{"formula": "Se-doped GaSb (F-43m, 6.25% of Sb sites substituted, 1.1×10²¹ cm⁻³)", "case": "periodic array of neutral dopants, at the undoped r2SCAN+rVV10 lattice, no spin-orbit coupling", "xc": "LAK on r2SCAN geometries", "remark": "not checked against measurements", "number of free electrons per dopant": 1}